DFT results

| Crystal | Symmetry | Functional | Formation energy [eV/atom] |
|---|---|---|---|
| Al2MgSiN4 | Pmn21, No. 31 | DFT-r2SCAN | -1.50 |